Calculated properties

tetragonal K2AgOBr (space group P4/mmm, No. 123), with the lattice vectors of K2NaOBr by MACE-MPA-0 (machine-learned potential) -> frequency of the lowest Γ-point optical mode (negative values denote imaginary frequencies) 52.37 1/cm
orthorhombic MoS3 (molybdenum trisulfide) (space group Imma, No. 74), (001)-plane biaxial strain: +2% by GFN1-xTB (tight binding) -> frequency of the lowest Γ-point optical mode (negative values denote imaginary frequencies) 68.56 1/cm